Calculated properties

r2SCAN run on Heusler Co2MnGe, Pd_Ge, 1 of 8 replaced finished: density of states within about 0.4 eV of the Fermi energy = 0.449 states/eV per atom, spin polarization ratio near the Fermi energy = 23.36 %, total spin magnetic moment of the cell = 41.84 μB, largest atomic spin magnetic moment = 3.321 μB
HSE06 run on CdAg4Ge2S7 (Cc), Pb_Ge (site 2 of 2), 1 of 4 replaced (remark: doubtful) finished: calculated largest energy gap near the Fermi level = 1.139 eV
HSE06 run on ordered ZnSe0.5Te0.5 (I-42d) finished: calculated band gap = 2.14 eV [observed: ZnSe0.5Te0.5 (alloy, F-43m): band gap = 2.12 eV]
HSE06 run on Mg2CdZn2Se5 (I-4m2) finished: formation energy from the elements = -1.06 eV atom⁻¹
PBEsol run on GeSi2 (I41/amd), (110) surface, 6.9 Å film, hydrogen-capped finished: calculated band gap = 1.57 eV
PBEsol run on AuAg (Pmma), (001) surface, 20.0 Å film finished: workfunction = 5.06 eV
r2SCAN run on Mg-Zr-Ga compound MgZrGa6 (P4/mmm) finished: density of states within about 0.4 eV of the Fermi energy = 0.335 states/eV per atom
HLE16 run on Ra2TeF2 (I4/mmm), (100) surface, 8.9 Å film finished: electron affinity (EA) = 1.81 eV
OFR2 run on HfSb3 (hafnium antimonide) (Cmcm) (remark: doubtful: it includes the strain energy of another functional's geometry) finished: formation energy from the elements = -0.31 eV atom⁻¹
PBEsol run on fcc ruthenium monohydride finished: density of states within about 0.2 eV of the Fermi energy = 0.558 states/eV per atom, average electron speed at the Fermi level = 6.132 10⁵ m/s
HSE06 run on Zn2AlNO2 (Cmc21), (100) surface, 14.2 Å film finished: surface formation energy = 0.84 J/m2
PBEsol run on MgAl2Se4 (I-4), neutral Mg vacancy, 35-atom cell, from the pure elements finished: formation enthalpy = 4.65 eV
r2SCAN run on Al4In2As3Sb3 (Cm), Ga_Al (site 1 of 4), 6.25% Ga-doped finished: calculated largest energy gap near the Fermi level = 0.724 eV, calculated gap between the highest occupied and lowest unoccupied levels = 0.724 eV
PBEsol run on Mg-Pt-In compound MgPtIn, (100) film, ca. 14 Å thick finished: a = 3.469 angstrom, length of lattice vector b = 8.804 angstrom, average nearest-neighbor distance ⟨dNN⟩ = 2.729 angstrom, thickness between the outermost atoms = 12.36 angstrom
r2SCAN run on yttrium pentaphosphide (P2_1/m), Hf_Y, 1 of 6 replaced finished: energy of substitution = 1.67 eV
PBEsol run on Cd4ZnS4Te (Imm2) finished: formation energy from the elements = -0.59 eV atom⁻¹
PBEsol+DMFT run on MAB phase AlMo2B2 finished: largest persistent d-electron local moment in the paramagnet = 0.125 μB, max. instantaneous d moment = 1.720 μB, mass enhancement m*/m = 1.099
PBEsol run on La3MnAlS7 (P63), Zn substituting for Mn, 1 in 4 (remark: not the ground state) finished: total spin magnetic moment of the cell = 15 μB, largest atomic spin magnetic moment = 4.172 μB
r2SCAN run on SrTiVO5 (C2/c), La substituting for Sr, 1 in 4 finished: a = 6.714 angstrom, length of lattice vector b = 9.213 angstrom, lattice constant c = 7.238 angstrom, mean dopant-site bond length (CN = 7) = 2.506 angstrom, relative variation of the volume per atom = 0.006 %
PBEsol run on Ni-Fe-Co-Pd compound Ni2Fe2CoPd2 (Pm) finished: average distance from Co to its 12 nearest neighbors = 2.588 angstrom, average distance from Pd to its 12 nearest neighbors = 2.612 angstrom
r2SCAN+SOC run on Ta3Nb4N7 (tantalum niobium nitride) (I4/mmm) finished: density of states within about 0.4 eV of the Fermi energy = 0.415 states/eV per atom
HSE06 run on ordered Mg0.5Zn0.5O (P4/nmm), (100) face, d_slab = 6.0 Å finished: electron affinity (EA) = 3.26 eV
r2SCAN run on Ni5As2 (nickel arsenide) (C2/c), neutral Vac_Ni (11-fold site), 28-atom supercell finished: average displacement of first-nearest-neighbor atoms away from the defect site = -0.025 angstrom, displacement d_max of the most displaced host atom = 0.130 angstrom
LDA run on Hf5S2Se6Te2 (P3m1), As substituting for Te (site 1 of 2), 1 in 6 (remark: doubtful: it includes the strain energy of another functional's geometry) finished: energy of substitution = 0.96 eV
GLLB-SC run on LiZnCl3 (lithium zinc chloride) (Cmc2_1), sheet, 1L (remark: doubtful) finished: hole effective mass (harmonic mean over directions) = 1.270 m0
HSE03 run on Fe-Pt-Pd-Ni compound Fe5PtPd3Ni (P4mm), (110) face, d_slab = 5.6 Å (remark: doubtful: it includes the strain energy of another functional's geometry) finished: surface formation energy = 1.66 J/m2
SOGGA run on galena (lead sulfide), Ge_S, 1 of 16 replaced finished: calculated gap between the highest occupied and lowest unoccupied levels = 0.000 eV
HSE06 run on PdCrO4 (palladium chromium oxide) (I4_1md), (110) face, d_slab = 6.7 Å finished: calculated band gap = 1.57 eV
HSE06 run on CaPtH4 (calcium platinum hydride) (Immm), (100) face, d_slab = 11.6 Å finished: height difference between the highest and lowest nuclei in the film = 10.18 angstrom, shortest nearest-neighbor distance = 1.634 angstrom
PET-OMat-S (machine-learned potential) run on Ca-Au-Bi compound Ca4Au3Bi (R-3m) finished: atomic volume = 26.0 Å³ per atom
PBEsol run on ScNb2O6 (scandium niobium oxide) (P2_1/c) finished: density of states within about 0.4 eV of the Fermi energy = 0.383 states/eV per atom
PET-MAD-S 1.6 (machine-learned potential) run on In4GaP4As (I-4m2) finished: bulk elastic modulus = 65 GPa